Crystal	Space group	Method	Result
VRbCl6	C2/m	r²SCAN+rVV10	cell volume per atom 27.7 Å^3/atom
YbCu3Mn4O12	Im-3	r²SCAN+U	volume-normalised absorption cross-section of a small spherical particle in water over 400–700 nm 9.0 μm²/μm³; volume-normalised absorption cross-section of a small spherical particle in water over 700–1350 nm 3.4 μm²/μm³
Th4SiPTe2	P2/m	r²SCAN+rVV10	ε″ (interband, 3 eV) 8.0; ε″ (interband, 5 eV) 12
Zn3RaFr2F12	R-3m	r2SCAN	total magnetic moment per atom 0.11 μB/atom